Simulation summary

gaseous Se(NH2)(OtBu)⁺ (doublet, cation of: amido(tert-butoxo)selenium) was studied in ωB97X-D3(BJ), where its Hirshfeld charge on the Se atom equals 0.59 e, its Hirshfeld charge on the amido ligand equals 0.21 e, its Hirshfeld charge on the tert-butoxo ligand equals 0.20 e, its Hirshfeld spin population on the Se atom equals 0.59, its Hirshfeld spin population on the amido ligand equals 0.25 and its Hirshfeld spin population on the tert-butoxo ligand equals 0.16.